First-principles data

At the r2SCAN level, Pt on In's site in InAl3As4 [P-43m] (an ordered alloy) shows a distance from the Pt atom to its nearest neighbour, As (charge +2) of 2.45 Å, a displacement of the Pt atom from the lattice site (charge +2) of 0.04 Å, a distance from the Pt atom to its nearest neighbour, As (charge -2) of 2.46 Å, a displacement of the Pt atom from the lattice site (charge -2) of 0.01 Å, a distance from the Pt atom to its nearest neighbour, As (charge -3) of 2.47 Å and a displacement of the Pt atom from the lattice site (charge -3) of 0.55 Å.